Pd-Sn-Bi compound Pd8Sn2Bi [C2/m, no. 12] / SevenNet-0 (machine-learned potential) / volume per atom 17 Å3/atom